Relaxed structures from a DFT study of the etch step CF4(g) → CF3 (on 1 O) + F (on 1 Ge) (CF4 breaking its C-F bond) on bare rutile GeO2(110)

They can include metastable forms, forms that only their symmetry keeps from distorting, and reference structures, such as a clean host or a free molecule. Many lattices were held, and may come from another functional. Learned potentials proposed many of the starting structures, and made any amorphous part.

A slab (1 C, 4 F, 48 Ge and 96 O atoms), relaxed in r2SCAN+rVV10 with the first 72 atoms held:
149
Lattice="10.6193 0 0 3.3333 10.0826 0 0 0 27.5" pbc="T T F"
O 6.471 0.84 6
O 8.796 2.521 6
O 11.121 4.201 6
O 2.828 5.881 6
O 5.153 7.562 6
O 7.478 9.242 6
Ge 5.308 0 7.066
Ge 7.633 1.681 7.066
Ge 9.959 3.361 7.066
Ge 12.284 5.041 7.066
Ge 3.99 6.722 7.066
Ge 6.316 8.402 7.066
O 8.778 0.096 7.162
O 4.163 1.584 7.163
O 11.103 1.776 7.162
O 6.489 3.264 7.163
O 2.809 3.457 7.162
O 8.814 4.944 7.163
O 5.135 5.137 7.162
O 11.139 6.625 7.163
O 7.46 6.818 7.162
O 2.846 8.305 7.163
O 9.786 8.498 7.162
O 5.171 9.986 7.163
Ge 10.618 0 7.459
Ge 2.324 1.68 7.459
Ge 4.649 3.361 7.459
Ge 6.975 5.041 7.459
Ge 9.3 6.722 7.459
Ge 11.626 8.402 7.459
O 6.47 0.84 8.44
O 8.796 2.52 8.44
O 11.121 4.2 8.44
O 2.827 5.881 8.44
O 5.153 7.561 8.44
O 7.478 9.242 8.44
O 10.617 0 9.256
O 2.323 1.68 9.256
O 4.649 3.361 9.256
O 6.974 5.041 9.256
O 9.299 6.722 9.256
O 11.625 8.402 9.256
Ge 6.47 0.84 10.282
Ge 8.795 2.52 10.282
Ge 11.121 4.2 10.282
Ge 2.827 5.881 10.282
Ge 5.152 7.561 10.282
Ge 7.478 9.242 10.282
O 8.347 0.692 10.391
O 4.593 0.988 10.39
O 10.672 2.372 10.391
O 6.918 2.668 10.39
O 2.378 4.053 10.391
O 9.244 4.349 10.39
O 4.704 5.733 10.391
O 11.569 6.029 10.39
O 7.029 7.413 10.391
O 3.275 7.71 10.39
O 9.355 9.094 10.391
O 5.601 9.39 10.39
Ge 1.161 0.84 10.512
Ge 3.486 2.52 10.512
Ge 5.811 4.201 10.512
Ge 8.137 5.881 10.512
Ge 10.462 7.562 10.512
Ge 12.788 9.242 10.512
O 10.617 -0.001 11.677
O 2.323 1.68 11.677
O 4.649 3.36 11.677
O 6.974 5.041 11.677
O 9.3 6.721 11.677
O 11.625 8.402 11.677
O 6.47 0.843 12.25
O 8.794 2.522 12.253
O 11.118 4.201 12.25
O 2.826 5.883 12.251
O 5.151 7.563 12.252
O 7.476 9.244 12.251
Ge 5.307 0.001 13.414
Ge 7.634 1.682 13.422
Ge 9.956 3.36 13.422
Ge 12.282 5.041 13.414
Ge 3.989 6.722 13.417
Ge 6.315 8.403 13.417
O 8.74 0.148 13.536
O 4.199 1.533 13.542
O 11.065 1.829 13.537
O 6.524 3.214 13.542
O 2.771 3.51 13.537
O 8.85 4.895 13.542
O 5.096 5.19 13.537
O 11.175 6.574 13.541
O 7.422 6.871 13.537
O 2.882 8.254 13.541
O 9.747 8.551 13.537
O 5.208 9.935 13.541
Ge 10.616 0.001 13.646
Ge 2.322 1.682 13.647
Ge 4.647 3.362 13.648
Ge 6.973 5.042 13.648
Ge 9.298 6.723 13.648
Ge 11.624 8.403 13.646
O 6.468 0.837 14.673
O 8.796 2.519 14.683
O 11.124 4.202 14.673
O 2.827 5.881 14.676
O 5.153 7.561 14.677
O 7.479 9.242 14.676
O 10.615 0.002 15.491
O 2.321 1.685 15.492
O 4.641 3.37 15.494
O 6.966 5.051 15.492
O 9.293 6.731 15.494
O 11.621 8.405 15.492
Ge 6.466 0.843 16.469
Ge 8.792 2.524 16.494
Ge 11.119 4.206 16.469
Ge 2.825 5.885 16.473
Ge 5.15 7.565 16.474
Ge 7.475 9.246 16.473
O 8.303 0.743 16.767
O 4.627 0.94 16.772
O 10.637 2.43 16.767
O 6.947 2.62 16.751
O 2.338 4.11 16.78
O 9.281 4.307 16.751
O 4.663 5.79 16.782
O 11.604 5.982 16.772
O 6.988 7.47 16.782
O 3.309 7.663 16.773
O 9.313 9.15 16.78
O 5.634 9.343 16.772
Ge 1.159 0.847 16.862
Ge 3.484 2.526 16.869
Ge 5.81 4.203 16.866
Ge 8.135 5.884 16.866
Ge 10.458 7.565 16.869
Ge 12.782 9.246 16.861
O 10.611 0.008 17.934
O 2.32 1.683 17.94
O 4.649 3.363 17.943
O 6.975 5.04 17.938
O 9.297 6.722 17.943
O 11.623 8.406 17.94
F 8.699 2.659 19.035
F 8.725 0.756 20.08
C 9.18 1.987 20.118
F 10.492 2.016 20.077
F 8.74 2.606 21.194

A slab (1 C, 4 F, 48 Ge and 96 O atoms), relaxed in r2SCAN+rVV10 with the first 72 atoms held:
149
Lattice="10.6193 0 0 3.3333 10.0826 0 0 0 27.5" pbc="T T F"
O 6.471 0.84 6
O 8.796 2.521 6
O 11.121 4.201 6
O 2.828 5.881 6
O 5.153 7.562 6
O 7.478 9.242 6
Ge 5.308 0 7.066
Ge 7.633 1.681 7.066
Ge 9.959 3.361 7.066
Ge 12.284 5.041 7.066
Ge 3.99 6.722 7.066
Ge 6.316 8.402 7.066
O 8.778 0.096 7.162
O 4.163 1.584 7.163
O 11.103 1.776 7.162
O 6.489 3.264 7.163
O 2.809 3.457 7.162
O 8.814 4.944 7.163
O 5.135 5.137 7.162
O 11.139 6.625 7.163
O 7.46 6.818 7.162
O 2.846 8.305 7.163
O 9.786 8.498 7.162
O 5.171 9.986 7.163
Ge 10.618 0 7.459
Ge 2.324 1.68 7.459
Ge 4.649 3.361 7.459
Ge 6.975 5.041 7.459
Ge 9.3 6.722 7.459
Ge 11.626 8.402 7.459
O 6.47 0.84 8.44
O 8.796 2.52 8.44
O 11.121 4.2 8.44
O 2.827 5.881 8.44
O 5.153 7.561 8.44
O 7.478 9.242 8.44
O 10.617 0 9.256
O 2.323 1.68 9.256
O 4.649 3.361 9.256
O 6.974 5.041 9.256
O 9.299 6.722 9.256
O 11.625 8.402 9.256
Ge 6.47 0.84 10.282
Ge 8.795 2.52 10.282
Ge 11.121 4.2 10.282
Ge 2.827 5.881 10.282
Ge 5.152 7.561 10.282
Ge 7.478 9.242 10.282
O 8.347 0.692 10.391
O 4.593 0.988 10.39
O 10.672 2.372 10.391
O 6.918 2.668 10.39
O 2.378 4.053 10.391
O 9.244 4.349 10.39
O 4.704 5.733 10.391
O 11.569 6.029 10.39
O 7.029 7.413 10.391
O 3.275 7.71 10.39
O 9.355 9.094 10.391
O 5.601 9.39 10.39
Ge 1.161 0.84 10.512
Ge 3.486 2.52 10.512
Ge 5.811 4.201 10.512
Ge 8.137 5.881 10.512
Ge 10.462 7.562 10.512
Ge 12.788 9.242 10.512
O 10.617 -0.001 11.677
O 2.323 1.68 11.677
O 4.649 3.36 11.677
O 6.974 5.041 11.677
O 9.3 6.721 11.677
O 11.625 8.402 11.677
O 2.824 5.891 12.247
O 7.47 9.248 12.247
O 6.495 0.848 12.256
O 8.797 2.518 12.274
O 11.105 4.18 12.256
O 5.15 7.565 12.253
Ge 5.316 0.007 13.395
Ge 12.273 5.035 13.395
Ge 3.992 6.718 13.421
Ge 6.318 8.399 13.421
O 4.203 1.536 13.519
Ge 7.652 1.703 13.482
Ge 9.931 3.349 13.482
O 2.776 3.512 13.522
O 5.094 5.192 13.536
O 11.172 6.572 13.519
O 7.421 6.873 13.536
O 9.744 8.547 13.522
Ge 10.616 0.002 13.637
O 8.754 0.139 13.566
Ge 2.331 1.684 13.605
O 11.069 1.812 13.566
O 6.518 3.222 13.552
Ge 4.649 3.363 13.645
O 8.845 4.903 13.552
Ge 9.297 6.722 13.646
O 2.889 8.261 13.552
Ge 11.619 8.396 13.605
O 5.199 9.93 13.552
Ge 6.973 5.042 13.654
O 6.451 0.823 14.659
O 11.143 4.214 14.66
O 2.824 5.887 14.671
O 5.152 7.562 14.68
O 7.473 9.247 14.671
O 8.795 2.521 14.753
O 2.374 1.682 15.443
O 11.608 8.355 15.443
O 4.635 3.377 15.494
O 6.956 5.066 15.498
O 9.289 6.739 15.495
O 3.342 10.068 15.563
Ge 6.469 0.829 16.453
Ge 11.132 4.199 16.454
Ge 2.826 5.889 16.47
Ge 5.151 7.564 16.477
Ge 7.471 9.245 16.471
O 8.298 0.673 16.664
Ge 1.234 0.922 16.721
O 10.706 2.413 16.665
O 6.913 2.585 16.701
O 9.325 4.328 16.702
Ge 12.688 9.199 16.72
O 4.626 0.932 16.77
Ge 8.798 2.517 16.762
O 2.354 4.11 16.768
O 4.654 5.805 16.798
O 11.612 5.981 16.77
O 6.977 7.484 16.797
O 3.3 7.696 16.765
O 9.308 9.135 16.767
O 5.606 9.362 16.769
Ge 3.524 2.547 16.871
Ge 5.836 4.178 16.868
Ge 8.152 5.852 16.868
Ge 10.427 7.535 16.872
O 2.34 1.677 17.899
O 6.995 5.014 17.935
O 11.626 8.386 17.899
O 10.575 0.06 17.97
O 4.66 3.378 17.955
O 9.28 6.718 17.955
F 8.852 2.444 18.5
C 3.471 9.889 19.31
F 4.233 8.782 19.46
F 0.753 0.816 19.893
F 12.931 9.678 19.903

A slab (1 C, 4 F, 48 Ge and 96 O atoms), relaxed in r2SCAN+rVV10 with the first 72 atoms held:
149
Lattice="10.6193 0 0 3.3333 10.0826 0 0 0 27.5" pbc="T T F"
O 6.471 0.84 6
O 8.796 2.521 6
O 11.121 4.201 6
O 2.828 5.881 6
O 5.153 7.562 6
O 7.478 9.242 6
Ge 5.308 0 7.066
Ge 7.633 1.681 7.066
Ge 9.959 3.361 7.066
Ge 12.284 5.041 7.066
Ge 3.99 6.722 7.066
Ge 6.316 8.402 7.066
O 8.778 0.096 7.162
O 4.163 1.584 7.163
O 11.103 1.776 7.162
O 6.489 3.264 7.163
O 2.809 3.457 7.162
O 8.814 4.944 7.163
O 5.135 5.137 7.162
O 11.139 6.625 7.163
O 7.46 6.818 7.162
O 2.846 8.305 7.163
O 9.786 8.498 7.162
O 5.171 9.986 7.163
Ge 10.618 0 7.459
Ge 2.324 1.68 7.459
Ge 4.649 3.361 7.459
Ge 6.975 5.041 7.459
Ge 9.3 6.722 7.459
Ge 11.626 8.402 7.459
O 6.47 0.84 8.44
O 8.796 2.52 8.44
O 11.121 4.2 8.44
O 2.827 5.881 8.44
O 5.153 7.561 8.44
O 7.478 9.242 8.44
O 10.617 0 9.256
O 2.323 1.68 9.256
O 4.649 3.361 9.256
O 6.974 5.041 9.256
O 9.299 6.722 9.256
O 11.625 8.402 9.256
Ge 6.47 0.84 10.282
Ge 8.795 2.52 10.282
Ge 11.121 4.2 10.282
Ge 2.827 5.881 10.282
Ge 5.152 7.561 10.282
Ge 7.478 9.242 10.282
O 8.347 0.692 10.391
O 4.593 0.988 10.39
O 10.672 2.372 10.391
O 6.918 2.668 10.39
O 2.378 4.053 10.391
O 9.244 4.349 10.39
O 4.704 5.733 10.391
O 11.569 6.029 10.39
O 7.029 7.413 10.391
O 3.275 7.71 10.39
O 9.355 9.094 10.391
O 5.601 9.39 10.39
Ge 1.161 0.84 10.512
Ge 3.486 2.52 10.512
Ge 5.811 4.201 10.512
Ge 8.137 5.881 10.512
Ge 10.462 7.562 10.512
Ge 12.788 9.242 10.512
O 10.617 -0.001 11.677
O 2.323 1.68 11.677
O 4.649 3.36 11.677
O 6.974 5.041 11.677
O 9.3 6.721 11.677
O 11.625 8.402 11.677
O 6.471 0.841 12.249
O 8.796 2.521 12.25
O 11.12 4.2 12.249
O 2.827 5.882 12.249
O 5.152 7.562 12.25
O 7.478 9.242 12.249
Ge 5.308 0 13.414
Ge 7.634 1.681 13.417
Ge 9.958 3.36 13.419
Ge 12.283 5.04 13.414
Ge 3.99 6.722 13.415
Ge 6.315 8.402 13.416
O 8.741 0.147 13.537
O 4.201 1.532 13.536
O 11.066 1.827 13.538
O 6.525 3.213 13.538
O 2.773 3.508 13.536
O 8.851 4.894 13.539
O 5.097 5.19 13.535
O 11.176 6.574 13.537
O 7.422 6.87 13.536
O 2.883 8.253 13.537
O 9.748 8.55 13.535
O 5.208 9.934 13.537
Ge 10.617 -0.001 13.646
Ge 2.324 1.68 13.646
Ge 4.649 3.361 13.646
Ge 6.974 5.041 13.646
Ge 9.3 6.722 13.645
Ge 11.625 8.402 13.647
O 6.469 0.839 14.673
O 8.793 2.518 14.675
O 11.125 4.204 14.671
O 2.828 5.882 14.674
O 5.153 7.562 14.675
O 7.478 9.242 14.675
O 2.328 1.677 15.491
O 4.648 3.362 15.492
O 6.969 5.046 15.49
O 9.297 6.729 15.491
O 11.625 8.402 15.493
O 3.333 10.077 15.492
Ge 6.47 0.841 16.469
Ge 8.796 2.522 16.48
Ge 11.121 4.202 16.47
Ge 2.828 5.883 16.471
Ge 5.153 7.563 16.472
Ge 7.478 9.243 16.472
O 10.639 2.423 16.738
O 9.281 4.302 16.737
O 8.308 0.743 16.765
O 4.63 0.937 16.772
O 6.954 2.617 16.763
O 2.342 4.106 16.77
O 4.668 5.786 16.775
O 11.608 5.979 16.769
O 6.993 7.466 16.774
O 3.313 7.66 16.774
O 9.317 9.146 16.774
O 5.638 9.34 16.774
Ge 1.159 0.844 16.86
Ge 3.485 2.522 16.867
Ge 5.814 4.199 16.865
Ge 8.14 5.881 16.859
Ge 10.464 7.562 16.867
Ge 12.786 9.246 16.868
O 10.614 0.012 17.939
O 2.318 1.685 17.938
O 4.65 3.36 17.94
O 6.983 5.035 17.937
O 9.302 6.716 17.938
O 11.625 8.404 17.941
F 8.913 2.612 19.103
F 10.687 3.874 19.287
C 9.75 3.216 19.974
F 10.314 2.3 20.721
F 9.064 4.062 20.702

A slab (1 C, 4 F, 48 Ge and 96 O atoms), relaxed in r2SCAN+rVV10 with the first 72 atoms held:
149
Lattice="10.6193 0 0 3.3333 10.0826 0 0 0 27.5" pbc="T T F"
O 6.471 0.84 6
O 8.796 2.521 6
O 11.121 4.201 6
O 2.828 5.881 6
O 5.153 7.562 6
O 7.478 9.242 6
Ge 5.308 0 7.066
Ge 7.633 1.681 7.066
Ge 9.959 3.361 7.066
Ge 12.284 5.041 7.066
Ge 3.99 6.722 7.066
Ge 6.316 8.402 7.066
O 8.778 0.096 7.162
O 4.163 1.584 7.163
O 11.103 1.776 7.162
O 6.489 3.264 7.163
O 2.809 3.457 7.162
O 8.814 4.944 7.163
O 5.135 5.137 7.162
O 11.139 6.625 7.163
O 7.46 6.818 7.162
O 2.846 8.305 7.163
O 9.786 8.498 7.162
O 5.171 9.986 7.163
Ge 10.618 0 7.459
Ge 2.324 1.68 7.459
Ge 4.649 3.361 7.459
Ge 6.975 5.041 7.459
Ge 9.3 6.722 7.459
Ge 11.626 8.402 7.459
O 6.47 0.84 8.44
O 8.796 2.52 8.44
O 11.121 4.2 8.44
O 2.827 5.881 8.44
O 5.153 7.561 8.44
O 7.478 9.242 8.44
O 10.617 0 9.256
O 2.323 1.68 9.256
O 4.649 3.361 9.256
O 6.974 5.041 9.256
O 9.299 6.722 9.256
O 11.625 8.402 9.256
Ge 6.47 0.84 10.282
Ge 8.795 2.52 10.282
Ge 11.121 4.2 10.282
Ge 2.827 5.881 10.282
Ge 5.152 7.561 10.282
Ge 7.478 9.242 10.282
O 8.347 0.692 10.391
O 4.593 0.988 10.39
O 10.672 2.372 10.391
O 6.918 2.668 10.39
O 2.378 4.053 10.391
O 9.244 4.349 10.39
O 4.704 5.733 10.391
O 11.569 6.029 10.39
O 7.029 7.413 10.391
O 3.275 7.71 10.39
O 9.355 9.094 10.391
O 5.601 9.39 10.39
Ge 1.161 0.84 10.512
Ge 3.486 2.52 10.512
Ge 5.811 4.201 10.512
Ge 8.137 5.881 10.512
Ge 10.462 7.562 10.512
Ge 12.788 9.242 10.512
O 10.617 -0.001 11.677
O 2.323 1.68 11.677
O 4.649 3.36 11.677
O 6.974 5.041 11.677
O 9.3 6.721 11.677
O 11.625 8.402 11.677
O 6.471 0.843 12.249
O 11.119 4.2 12.249
O 2.826 5.882 12.248
O 5.152 7.563 12.249
O 7.478 9.243 12.248
O 8.795 2.521 12.252
Ge 5.308 0.001 13.413
Ge 7.635 1.682 13.421
Ge 9.956 3.359 13.42
Ge 12.283 5.041 13.412
Ge 3.99 6.722 13.415
Ge 6.315 8.402 13.415
O 8.74 0.147 13.536
O 4.2 1.532 13.537
O 11.066 1.828 13.536
O 6.525 3.213 13.539
O 2.772 3.509 13.534
O 8.851 4.894 13.539
O 5.097 5.19 13.534
O 11.176 6.574 13.537
O 7.422 6.871 13.535
O 2.883 8.254 13.537
O 9.748 8.55 13.534
O 5.208 9.934 13.537
Ge 10.617 0 13.645
Ge 2.323 1.68 13.645
Ge 4.648 3.361 13.646
Ge 6.974 5.042 13.646
Ge 9.299 6.723 13.646
Ge 11.625 8.402 13.645
O 6.469 0.837 14.671
O 8.797 2.519 14.682
O 11.125 4.201 14.671
O 2.828 5.881 14.673
O 5.153 7.561 14.674
O 7.479 9.242 14.673
O 10.617 0.001 15.49
O 2.323 1.682 15.491
O 4.644 3.365 15.491
O 6.969 5.047 15.49
O 9.297 6.728 15.492
O 11.624 8.403 15.491
Ge 6.469 0.842 16.468
Ge 8.795 2.523 16.491
Ge 11.121 4.203 16.466
Ge 2.828 5.883 16.469
Ge 5.153 7.563 16.471
Ge 7.477 9.243 16.47
O 8.306 0.742 16.765
O 4.629 0.938 16.767
O 10.639 2.428 16.764
O 6.95 2.618 16.752
O 2.341 4.107 16.772
O 9.283 4.305 16.75
O 4.666 5.787 16.773
O 11.607 5.98 16.766
O 6.992 7.467 16.773
O 3.312 7.661 16.768
O 9.316 9.148 16.773
O 5.637 9.341 16.77
Ge 1.16 0.845 16.861
Ge 3.486 2.522 16.866
Ge 5.812 4.2 16.863
Ge 8.139 5.881 16.865
Ge 10.461 7.564 16.867
Ge 12.784 9.245 16.861
O 10.612 0.007 17.934
O 2.322 1.681 17.938
O 4.651 3.359 17.939
O 6.976 5.039 17.936
O 9.301 6.72 17.94
O 11.625 8.404 17.939
F 8.73 2.661 19.06
F 8.708 0.741 20.076
C 9.184 1.964 20.138
F 10.497 1.966 20.114
F 8.744 2.573 21.22
